Computed values

Compound; Symmetry; Theory; Result
TaNiSi; P-62m; MACE-MPA-0 (machine-learned potential); "modulus of rigidity (Hill average) 102.9 GPa; Hill-averaged Young's modulus 265.3 GPa; elastic constant C11 312.1 GPa; elastic constant C12 138.9 GPa; elastic constant C13 172.5 GPa; elastic constant C33 293.3 GPa"
Mg6ZnO7; I4/mmm; rigid-ion Morse (force field); "modulus of rigidity (Hill average) 102.4 GPa; Hill-averaged Young's modulus 256.0 GPa; elastic constant C11 309.8 GPa; elastic constant C12 94.79 GPa; elastic constant C13 107.5 GPa; elastic constant C33 299.3 GPa"
Li₃BiTe₄; #65; PET-OMAD-S (machine-learned potential); "modulus of rigidity (Hill average) 20.93 GPa; Hill-averaged Young's modulus 53.01 GPa; Hill-averaged Poisson ratio 0.267; longitudinal sound velocity vl (polycrystalline) 3.289 km/s; transverse elastic wave velocity in the polycrystal 1.855 km/s; ΘD (elastic) 209.4 K"
Li₂AlBSe₄; #82; PET-MAD-S 1.6 (machine-learned potential); "modulus of rigidity (Hill average) 24.78 GPa; Hill-averaged Young's modulus 62.96 GPa; elastic constant C11 74.68 GPa; elastic constant C12 22.60 GPa; elastic constant C13 38.59 GPa; elastic constant C33 62.53 GPa"